hydroxylated (101) face of α-cristobalite SiO2 with 4.9 OH nm⁻² present as single silanols, band of the rock of CH3 bonded to Si (the highest in wavenumber of 3 such; 3 modes per cell) at the reacting site before the step O-SiMe3* + Si2Cl6 → O-Si(SiCl3)Cl2* + SiMe3Cl (earlier: SiMe3(NMe2) binds at O-H and loses NMe2 as HNMe2; SiCl3 = trichlorosilyl), 1.6 nm² surface cell | DFT-PBEsol (remark: not checked against measurements; rough, from few k-points) | total in-plane IR intensity per cell (both components added): 380 km/mol